First-principles data

| formula | symmetry | case | method | result |
|---|---|---|---|---|
| orthorhombic gadolinium iridium germanide (GdIrGe) | Pnma, No. 62 | 193Ir Mössbauer effect | r2SCAN meta-GGA | Ir Mössbauer isomer shift with respect to iridium metal 0.04 mm/s |
| monoclinic strontium palladium molybdenum oxide (Sr₂PdMoO₆) | C2/m, No. 12 | - | r2SCAN meta-GGA | energy offset between the first and second valence bands 0.21 eV |
| cubic nickel zinc nitride (Ni₃ZnN) | Pm3̄m, No. 221 | - | r2SCAN meta-GGA | EFG V_zz (Ni) 3.66 ×10²¹ V/m²; η_Q(Ni) 0.00; Ni quadrupolar coupling magnitude 14.3 MHz; Ni NQR frequency ν_NQR (highest line) 7.17 MHz; EFG V_zz (Zn) 0.00 ×10²¹ V/m²; EFG V_zz (N) 0.00 ×10²¹ V/m² |
| LaRhZn | C2/m | - | r2SCAN meta-GGA | imaginary part of the dielectric constant due to interband transitions at 0.5 eV 54; imaginary part of the dielectric constant due to interband transitions at 0.75 eV 31; imaginary part of the dielectric constant due to interband transitions at 1 eV 24; imaginary part of the dielectric constant due to interband transitions at 1.25 eV 25; imaginary part of the dielectric constant due to interband transitions at 1.5 eV 21; imaginary part of the dielectric constant due to interband transitions at 2 eV 17 |
| CaAg5In | I-4m2 | - | r2SCAN meta-GGA | Ag 4d orbital occupancy per atom 9.9; occupied Ag 4d band center relative to the Fermi level -5.04 eV; In 5s orbital occupancy per atom 1.4; occupied In 5s band center relative to the Fermi level -6.13 eV; In 5p orbital occupancy per atom 2.9; occupied In 5p band center relative to the Fermi level -3.06 eV |
| tetragonal lithium niobium oxide (LiNb₈O₁₀) | I4₁/amd, No. 141 | - | r2SCAN meta-GGA | volume per atom 12.4 Å³ per atom |
| trigonal actinium magnesium rhenium oxide (AcMgReO₆) | P312, No. 149 | - | r2SCAN shifted to the HSE06 gap | direct absorption onset at α = 1 μm⁻¹ 3.77 eV; calculated absorption onset relative to the band gap 0.40 eV; direct absorption onset at α = 10 μm⁻¹ 4.03 eV; direct-transition absorption coefficient α(589 nm) 0.00 per μm; ideal PCE at 0.5 μm absorber thickness (direct transitions only) 0.5 % |
| cubic AgAuCd₂ intermetallic | Fm3̄m, No. 225 | - | r2SCAN meta-GGA | Ag 4d orbital occupancy per atom 9.9; occupied Ag 4d band center relative to the Fermi level -5.20 eV; Au 5d orbital occupancy per atom 9.8; occupied Au 5d band center relative to the Fermi level -4.77 eV; Cd 4d orbital occupancy per atom 10; occupied Cd 4d band center relative to the Fermi level -9.44 eV |
| GeTa3(PO4)6 | R3 | - | r2SCAN shifted to the HSE06 gap | n_o(589 nm) 1.71; n (E ∥ c, λ = 589 nm) 1.42 |
| Li3Mg2IrO6 | C2/m | - | r2SCAN meta-GGA | net magnetic moment μ 0.00 Bohr magnetons per atom |
| monoclinic AcHO₂ | P2₁, No. 4 | - | r2SCAN meta-GGA | CBM effective mass 0.41 m_e |
| monoclinic potassium tantalum vanadium oxide (KTaVO₅) | C2/c, No. 15 | - | r2SCAN+U | volume per atom 14.1 Å³ per atom |
| trigonal As₂Bi₄S₃ | P3̄m1, No. 164 | - | r2SCAN+rVV10 | ab-plane effective electron mass 0.092 m_e |
| orthorhombic copper gold antimonide (CuAuSb₂) | Amm2, No. 38 | - | r2SCAN meta-GGA | Drude plasma frequency 5.70 eV; rms band velocity at the Fermi level 10.0 ×10⁵ m/s; ρλ 16.3 ×10⁻¹⁶ Ω m²; ħω_p,min 3.16 eV; Drude plasma energy (maximum over directions) 7.71 eV; ρ_0λ along the best axis 9.40 ×10⁻¹⁶ Ω m² |
| orthorhombic calcium yttrium copper silicide (CaYCuSi₃) | Fmmm, No. 69 | - | r2SCAN meta-GGA | volume per atom 19.4 Å³ per atom |
| Au2SbP2 | C2/m | - | r2SCAN meta-GGA | imaginary part of the dielectric constant due to interband transitions at 0.5 eV 10; imaginary part of the dielectric constant due to interband transitions at 0.75 eV 16; imaginary part of the dielectric constant due to interband transitions at 1 eV 27; imaginary part of the dielectric constant due to interband transitions at 1.25 eV 21; imaginary part of the dielectric constant due to interband transitions at 1.5 eV 25; imaginary part of the dielectric constant due to interband transitions at 2 eV 23 |
| tetragonal MgMoSn₄ intermetallic | I4/mcm, No. 140 | - | r2SCAN meta-GGA | mean imaginary dielectric constant ε₂ due to interband transitions at wavelengths of 800 to 2500 nm 20 |
| monoclinic CeCl₂I₄K₂ | C2/m, No. 12 | - | HSE06 hybrid DFT | calculated direct gap E_g^dir 1.89 eV; calculated fundamental gap including spin–orbit effects 1.59 eV; calculated lowest direct energy gap with spin–orbit effects 1.72 eV |
| hexagonal Zr₅AuBi₃ intermetallic | P6₃/mcm, No. 193 | - | r2SCAN meta-GGA | EFG V_zz (Bi) 7.83 ×10²¹ V/m²; η_Q(Bi) 0.16; Bi quadrupolar coupling magnitude 79.9 MHz; Bi NQR frequency ν_NQR (highest line) 13.3 MHz |
| monoclinic Sr₈PdPtAu₂ intermetallic | P2/m, No. 10 | - | r2SCAN meta-GGA | formation energy per atom -0.59 eV/atom |
| hexagonal ScNi₂Zn₃ intermetallic | P6/mmm, No. 191 | - | r2SCAN meta-GGA | bulk modulus B_0 129 GPa |
| orthorhombic potassium bismuth chloride (KBi₂Cl₈) | Cmmm, No. 65 | - | r2SCAN+rVV10 | volume-normalized absorption cross section of a small nanosphere in water (400–700 nm) 0.66 μm²/μm³; volume-normalized absorption cross section of a small nanosphere in water (700–1350 nm) 13 μm²/μm³ |
| monoclinic lithium phosphide (Li₃P₁₁) | Cm, No. 8 | - | r2SCAN meta-GGA | energy above the hull (EAH) 0.0 meV atom⁻¹; cohesion energy 3.33 eV/atom; volumetric mass density 2.07 g/cm3 |
| monoclinic thallium strontium plutonium selenide (Tl₂SrPuSe₄) | P2/m, No. 10 | - | r2SCAN+rVV10 | density-of-states mass of conduction electrons 15 m_e; effective density of states in the conduction band at 300 K 1.5e+21 cm^-3; spacing of the two lowest conduction bands in the spin channel of the CBM 0.04 eV; hole effective mass m_p* 1.0 m_e; hole density-of-states effective mass 1.3 m_e; effective density of states in the valence band at 300 K 3.6e+19 cm^-3 |